Simulation summary

We ran HISS on IrSeBr in Pmmn and found that its calculated energy band gap is 1.3 eV.